DFT results

According to r2SCAN+rVV10, an orthorhombic (Pca2_1) Hf0.5Zr0.5O2(001) ferroelectric capacitor with Ta-terminated TaN(111) electrodes at zero bias (8 cation planes thick, ordered alloy, rock-salt TaN strained to fit the film, abrupt single-domain model, polarization counted from cubic fluorite, with 1 O removed for each outermost cation at its top interface, polarized toward the top interface, at the interface that the polarization points away from) (remark: not checked against measurements; an electrode reconstructed) has a 2D density of O(film)···Ta(electrode) close contacts of 22.7 per nm², a smallest interatomic separation between film-side O and electrode-side Ta of 2.12 Å, a ⟨d⟩ of O(film)–Ta(electrode) contacts of 2.18 Å, a 2D density of Zr(film)···Ta(electrode) close contacts of 13.9 per nm², a smallest interatomic separation between film-side Zr and electrode-side Ta of 2.90 Å and a ⟨d⟩ of Zr(film)–Ta(electrode) contacts of 3.44 Å.